Computed values

* BN (boron nitride), N recoil, hexagonal BN structure, atom with 3 B neighbours, 192 atoms at 0 K, lattice from r2SCAN+rVV10, recoil direction [1 -0.27 -0.73 -0.74] (64° from a bond), passing 0.7 Å from the B atom 4.0 Å along the path, one run with a 29.7 eV recoil: DFT-r2SCAN (remark: not checked against measurements) trajectory maximum of E_pot − E_pot(perfect crystal) 22.62 eV
* HfO2 (hafnium oxide), Hf recoil, monoclinic baddeleyite, a < b < c, β = 99°, bonded to 7 O, 192-atom supercell at 0 K, recoil about 3° off a bond axis, pointing towards that neighbour, 3° from pointing at a bonded neighbour, 112° from the c axis, impact parameter 0.2 Å to the O atom 2.0 Å ahead, single trajectory at 51.4 eV recoil energy: PBEsol on r²SCAN geometries (remark: not checked against measurements) trajectory maximum of E_pot − E_pot(perfect crystal) 31.66 eV
* Si2N2O (disilicon dinitride oxide), N recoil, single 20.6 eV recoil event, 200-atom sinoite supercell with a > b > c at 0 K, struck atom 3-fold coordinated by Si, momentum along [-0.82 0.89 1], at 38° to the direction of a bonded atom, initial line of flight passing 1.0 Å from the O atom 2.5 Å ahead: r²SCAN molecular dynamics excess potential energy over the defect-free crystal at t = 294.42 fs 13.53 eV
* WS2 (tungsten disulfide), S recoil, 2H phase, one run with a 24.8 eV PKA bonded to 3 W atoms, 150-atom cell at 0 K, r2SCAN+rVV10 lattice constants, PKA launched ~3° off [10-10] and 65° from the vector to a bonded neighbour, aimed 1.4 Å wide of the W atom 3.7 Å in front: DFT-r2SCAN (remark: not checked against measurements; may be off, as a trajectory didn't conserve energy well) trajectory maximum of E_pot − E_pot(perfect crystal) 20.14 eV